Simulation summary

formula & system & theory & remark & result \\
\hline
bare m-ZrO$_2$($\bar{1}$11) with adsorbed CH$_4$ & undissociated, 0.75 molecules/nm² & r2SCAN+rVV10 & - & length of the shortest adsorbate-to-surface H-Zr bond 2.64 Å; largest change in carbon-hydrogen bond length on adsorption 0.006 Å \\
SiH$_4$ on an initially clean (100) surface of ZrN & undissociated, 0.73 molecules/nm² & r2SCAN+rVV10 & the program warned about an electronic state & length of the shortest adsorbate-to-surface H-Zr bond 2.27 Å; length of the shortest adsorbate-to-surface Si-N bond 1.74 Å; largest change in silicon-hydrogen bond length on adsorption 0.114 Å \\